Simulation summary

| Compound | System | Functional | Remark | ΔE$_{FS}$ of a substitutional solute, bulk MoSi$_{2}$ site to MoSi$_{2}$ fracture surface (negative if bound) [eV] |
|---|---|---|---|---|
| As in place of Si at the metastable (non-ground-state) coincidence interface of tetragonal MoSi$_{2}$(110) with O-terminated α-quartz SiO$_{2}$(0001) | 1.59 nm² of interface per solute atom, surface cell ratio 9:7, relative rotation 19°, residual SiO$_{2}$ strain 4.4% / 4% | r²SCAN | not checked against measurements; an idealized interface, with no sites tried inside the SiO2; the partner has distorted; the clean interface may be only metastable; may not be fully relaxed; the host has moments that may be an artifact; the conductor would break within itself first; the fracture surfaces are metastable; the bare oxygen-rich face may have a lower form | -2.42 |